Simulation summary

| crystal | system | theory | density [g/cm³] | effective polar phonon frequency [cm-1] |
|---|---|---|---|---|
| polar orthorhombic (Pca21) Hf0.5Zr0.5O2 with Se on 3.12% of the anion sites | fully relaxed, single Hf16Zr16O62Se2 SQS | r²SCAN+rVV10 | 8.290 | 290 |